Within optB88-vdW//r²SCAN+rVV10, the reaction BuNH2 → C4H10N* + H* (by N-H scission, opening one of the surface's Si-O bonds; BuNH2 = butylamine) on methylated amorphous SiO₂ with 2.8 Si-CH₃/nm² and 1.4 OH/nm² (model of SiOCH) (1.45 nm² of surface per supercell) (remark: r2SCAN+rVV10 missed its lab check on barriers; a lower path may exist; one patch of a glass that a learned potential made; the slab may have a lower form) is found to have an activation barrier from the adsorbed state of 1.52 eV and an energy of the transition state with respect to the separated reactants of 0.28 eV. The etch step H2O2(g) → H2O (near the surface, with no covalent bond to it) + O (on its neighbour Si and a further Si), with the surface's Si-Si parted (the first reaction of H2O2 near the Si-Si back bond of (*Ge)(*Si)(*SiH)SiH; Ge in place of one of the site's Si neighbours) on Si(100)-(2×1), with one H on each dimer atom (1.18 nm² cell) was studied in HSE06-D3(BJ)//r²SCAN+rVV10 (remark: r2SCAN+rVV10 missed its lab check on barriers; another bond may react more easily), where its activation energy from the adsorbed state equals 1.18 eV, its E_TS − E_separated reactants equals 0.93 eV, its barrier height for the reverse reaction equals 5.71 eV and its overall energy barrier (largest energy rise from any state to any later state) equals 1.18 eV.